Simulation summary

crystal; space group; system; method; remark; result
ordered Ta1.5Nb0.5WCo; Pmm2; -; optB88-vdW; -; density of states within about 0.2 eV of the Fermi level 0.913 states/eV per atom
Pd7Zr; Fm-3m; at 3 GPa; LAK; -; density of states within about 0.2 eV of the Fermi level 0.674 states/eV per atom
Hf5Ta4; P-3m1; -; DFT (LDA); -; density of states within about 0.2 eV of the Fermi level 1.329 states/eV per atom
Ag5Ti; Cmmm; -; DFT-PBEsol; -; "density of states within about 0.2 eV of the Fermi level 0.789 states/eV per atom; spin polarisation near the Fermi level 31.39 %; shear modulus (Hill average) 37.02 GPa; Young's modulus (Hill average) 100.7 GPa; largest spin moment on one atom 0.787 μB; Poisson's ratio (Hill average) 0.360"
NiCoHfSi3; R3m; -; DFT (r2SCAN); -; density of states within about 0.2 eV of the Fermi level 0.314 states/eV per atom
NiCN2; P63/mmc; -; PBEsol+SOC; "not the ground state; doubtful"; density of states within about 0.2 eV of the Fermi level 0.357 states/eV per atom
rock-salt ScSe; Fm-3m; -4.5% biaxial strain in the (111) plane; GW (G₀W₀@PBEsol); -; "density of states within about 0.2 eV of the Fermi level 0.502 states/eV per atom; mean Fermi velocity 7.136 10⁵ m/s"
rock-salt InSb; Fm-3m; at 1 GPa; DFT (r2SCAN); -; "density of states within about 0.2 eV of the Fermi level 0.594 states/eV per atom; mean Fermi velocity 9.923 10⁵ m/s"
FeScC2; Amm2; -; DFT (r2SCAN); -; "density of states within about 0.2 eV of the Fermi level 0.481 states/eV per atom; mean Fermi velocity 2.691 10⁵ m/s; spin polarisation near the Fermi level -53.20 %; largest spin moment on one atom 1.694 μB"
In2S2Te; Immm; constrained to the Sc2S2Te lattice; TM; -; density of states within about 0.2 eV of the Fermi level 0.172 states/eV per atom
Pd3Co2In2; C2/m; +3% biaxial strain in the (100) plane; MVS; doubtful: the average over energy may be far from the value at the Fermi level itself, and can even change the other way; density of states within about 0.2 eV of the Fermi level 0.730 states/eV per atom
ScZrP4; P6/mmm; -; WC; -; density of states within about 0.2 eV of the Fermi level 0.536 states/eV per atom
VRu3; Pm-3m; -; MVS; -; "density of states within about 0.2 eV of the Fermi level 1.103 states/eV per atom; mean Fermi velocity 4.705 10⁵ m/s"
Zr3AlN; Cmcm; -1.5% uniaxial strain along [001]; DFT-PBEsol; -; "density of states within about 0.2 eV of the Fermi level 0.631 states/eV per atom; energy relative to the unstrained cell 2.607 meV/atom; uniaxial stress, positive in tension -3.285 GPa"
Zn6NbMn; P4/mmm; -; DFT (LDA); -; "density of states within about 0.2 eV of the Fermi level 0.416 states/eV per atom; spin polarisation near the Fermi level -20.30 %; largest spin moment on one atom 2.447 μB"
Nb3TiN3; Immm; -; DFT (r2SCAN); -; density of states within about 0.2 eV of the Fermi level 0.438 states/eV per atom